Computed values

Q: What does r2SCAN molecular dynamics give for the recoil ejection of Cl from the surface of monolayer MoS2 with Cl substituting for S at 1.4 per nm² (outermost Cl atom with 3 Cl-Mo bonds to the surface, recoil along the outward surface normal, 1.40 nm² cell, 0 K) (remark: not checked against measurements; the fragment may still share charge with the slab where its flight was stopped; from the kinematics of one elastic head-on hit from behind, so not a sputtering threshold)?
A: The He ion energy at which the maximum energy transfer equals the threshold recoil energy is 8.29 eV, the Ne ion energy at which the maximum energy transfer equals the threshold recoil energy is 3.27 eV, the Ar ion energy at which the maximum energy transfer equals the threshold recoil energy is 3.03 eV, the Kr ion energy at which the maximum energy transfer equals the threshold recoil energy is 3.62 eV, the Xe ion energy at which the maximum energy transfer equals the threshold recoil energy is 4.51 eV and the electron energy Ee required to produce the threshold recoil in a head-on elastic collision is 46.7 keV.